First-principles data

* Pca2_1 HfO2 (001) slab in vacuum (8 cation layers), polar c axis, OH⁻ groups added to the positive face and H⁺ ions to the negative face, 1 of each per 26 Å² surface cell: r2SCAN+rVV10 (remark: not checked against measurements) relative polar displacement (film center/bulk, along P_bulk) 109 %, magnitude of the in-plane cation–anion polar displacement at the film center 0.004 Å, polar displacement of cations relative to anions at the film center, toward the positive surface 0.313 Å
* Pca2_1 Hf0.5Zr0.5O2 (110) slab in vacuum (7 cation layers), polar axis: c, ordering: alternate Hf and Zr planes, adsorbates: none: r2SCAN+rVV10 (remark: not checked against measurements) relative polar displacement (film center/bulk, along P_bulk) 100 %, magnitude of the in-plane cation–anion polar displacement at the film center 0.289 Å, unsigned cation–anion polar displacement along the film normal at mid-thickness 0.003 Å